Calculated properties

compound & space group & case & functional & WF [eV] \\
\hline
Sc2IrAg & Fm-3m & (211) surface & r2SCAN+rVV10 & 3.6 \\